DFT results

Q: What does LAK on r2SCAN geometries give for an O atom (bonded to 2 In, 1 Ga and 1 Zn; 3.20 Å from the defect) at interstitial H (charge -1; as a hydroxyl; nearest metals Zn at 2.5 Å, In at 2.7 Å, Ga at 2.9 Å, In at 3.0 Å and In at 3.0 Å) in amorphous InGaZnO4 (cooled at 270 K/ps) (remark: such values missed their lab check; a learned potential made the glass; it may ionize in a larger cell; metals trap two of the electrons, and in HSE06 such forms are almost never as stable as charge +1)?
A: The nuclear quadrupole coupling constant C_Q of ¹⁷O is -1.73 MHz.